First-principles data

CsRb3H4 [Pm-3m] / DFT (r2SCAN) / bulk modulus 11 GPa